Simulation summary

a-InGaZnO₄ model prepared by cooling at 270 K/ps, O atom (bonded to 2 Ga and 1 Zn; 3.58 Å from the defect) at an O vacancy (charge +2; the missing O was bonded to 3 In and 1 Zn; nearest metals In at 1.8 Å, Zn at 2.2 Å, In at 2.4 Å, In at 2.6 Å and Zn at 3.3 Å) | HSE06 on r2SCAN geometries (remark: such values missed their lab check; a learned potential made the glass; includes a lasting rearrangement of the glass) | C_Q(¹⁷O): 5.27 MHz